First-principles data

| Formula | Case | Theory | Change in perpendicular dipole moment per cell from the starting surface to the end of the step (positive towards the vacuum, any evolved gas removed) [e Å] |
|---|---|---|---|
| bromine-terminated silicon (111) with one Si-Br bond per top-layer atom | etch step (*Si)3SiBr + H2O(g) + H2O(g) → (*Si)3Si(OH) + HBr(g) + H2O(g) (H2O replacing Br, with a second H2O as the proton's relay), periodic slab with a lateral area of 1.15 nm² | r²SCAN+rVV10 | 0.03 |